Computed values

ωB97M-V//PBE0-D3(BJ) run on gas-phase reaction SiF3(NEtMe) → SiF3(NHMe) + C2H4 (remark: not checked against measurements) finished: reaction enthalpy change, ΔH_rxn (298 K) = 77.3 kJ mol⁻¹, reaction Gibbs energy, ΔrG, at T = 298 K and p = 1 bar = 27 kJ mol⁻¹, reaction Gibbs energy, ΔrG, at T = 500 K and p = 1 bar = -8 kJ mol⁻¹, reaction Gibbs energy, ΔrG, at T = 700 K and p = 1 bar = -42 kJ mol⁻¹
CCSD(T)//ωB97X-D3(BJ) run on dissociative attachment of a free electron to SiH2(SH) (gas phase, products SiH(SH)⁻ and H) (remark: not checked against measurements) finished: thermochemical reaction threshold ΔE(0 K) = 1.46 eV
ωB97M-V/SMD//B3LYP-D4 run on third intermediate in the aqueous cleavage of the Si-N bond of Si(SiH3)(NH2)2-NHSiH3 (a cluster model of silicon-rich nitride) by HF2⁻, 3 further explicit waters, etchant at 1 mol/L, associative path; at this point: adduct finished: Wiberg bond index of the Si–N bond to the leaving group = 0.43, IAO net charge q(Si) of the central atom = 1.51 e, IAO charge on the leaving N = -0.96 e
ωB97X-D3(BJ) run on gaseous SiBr(NMe2)3, name: bromotris(dimethylamino)silane finished: Si Hirshfeld charge = 0.43 e, Br Hirshfeld charge = -0.17 e, Hirshfeld fragment charge of each dimethylamide ligand = -0.09 e
r2SCAN+rVV10 with HSE06 band edges run on tungstenite (WS2) (P63/mmc), chlorine on the sulfur site (remark: a charge may not be stable; this method missed its lab check) finished: lowest value of q among the stable charge states = -1 e
DD-PBE0 run on an O vacancy holding two H in amorphous In-Ga-Zn oxide (In:Ga:Zn = 1:1:4), mean over sites (remark: a learned potential made the glass; not checked against measurements) finished: lowest single-hop activation energy Ea for hydroxyl formation by one of two metal-bound H, the other staying on a metal (charge 0) = 1.60 eV, minimum one-step diffusion barrier for H hopping between metal neighbors in the 0 charge state = 0.77 eV
r2SCAN ΔSCF on r2SCAN+rVV10 geometries run on Ru(0001) with a quarter monolayer of atomic oxygen adsorbed at hcp hollows in a (2×2) arrangement, F atom (in C4F5; bonded to C; F-C 1.31 Å) of reacted hexafluorobutadiene (split into F (on Ru) and C4F5 (on O and Ru)), adsorbate coverage of 0.99 per nm² (remark: not checked against measurements; other products may be lower) finished: chemical shift ΔEb of the F 1s photoelectron line against C4F6 vapour (F on C, 1.31 Å from its non-hydrogen neighbour) once the substrate's work function before adsorption is added = -2.88 eV, initial-state part of the F 1s shift (relative to F bonded to C in gaseous C4F6, 1.31 Å from its heavy neighbour, after adding the adsorbate-free surface's work function) = -0.40 eV, final-state (screening) part of the F 1s shift (relative to F bonded to C in gaseous C4F6, 1.31 Å from its heavy neighbour, after adding the adsorbate-free surface's work function) = -2.48 eV
r2SCAN+rVV10 run on P21/c Hf0.5Zr0.5O2 with 3.12% of the cations replaced by In and 3.12% by Ta, zero external stress, random alloy modelled by one Hf15Zr15InTaO64 SQS finished: mean static k value at fixed strain = 18.7, ε_min^S (static, smallest principal value) = 15.3, intermediate principal static κ at fixed strain = 19.6, largest principal static dielectric constant at fixed strain = 21.2
r2SCAN+rVV10 run on α-cristobalite SiO2(101) slab with single (Q3) silanols at a coverage of 4.9 nm⁻², Hf atom (in C9H21HfO3; bonded to 3 O, and to 2 O of the surface) of the adsorbed product of the step O-H* + Hf(OiPr)4 → O-Hf(OiPr)3* + iPrOH, adsorbate coverage of 0.61 per nm² (remark: the product may have lower forms) finished: shortest Hf–O bond length = 1.90 Å, largest bond length d(Hf–O) = 2.01 Å, shortest Hf–O bond length to the surface = 1.95 Å, length of the longest bond from hafnium to surface oxygen = 2.40 Å, vertical position with respect to the top non-H surface atom prior to adsorption = 1.2 Å
ωB97X-D3(BJ) run on the gas-phase protolysis RhCl(PF3)2 + N2H4 → Rh(NH2NH)(PF3)2 + HCl finished: reaction entropy change ΔS at 298 K and a pressure of 1 bar = -24.5 J/(mol K), ΔZPVE from reactants to products = -10.3 kJ mol⁻¹
DFT-r2SCAN run on Ta (Im-3m), N_i diffusion, path: the lowest for long-range travel finished: E_mig = 1.56 eV
HSE06 on r2SCAN+rVV10 geometries run on SrHfO3 perovskite (1 Al replacing Hf, 1 H interstitial, 8-f.u. cell), relaxed to zero stress, lowest-energy configuration sampled, SG P1 (remark: not checked against measurements) finished: calculated Eg = 5.7 eV